Simulation summary

| Formula | Symmetry | Theory | Result |
|---|---|---|---|
| ZrTiSi2 | Pmn21 | MACE-MPA-0 (machine-learned potential) | mean atomic volume 16.2 Å^3/atom |
| InGa3Al3As7 | Cm | PBEsol | formation energy -0.34 eV per atom |